r²SCAN predicts that Ba2ScAsO6 (space group Fm-3m) (at 600 kelvin) has a third- to second-order force ratio F3/F2 in percent at classical thermal displacements of 18, a Γ_4ph as a percentage of Γ_total for heat-carrying phonons of 8 and a percentage contribution of tunneling to thermal conductivity of 9.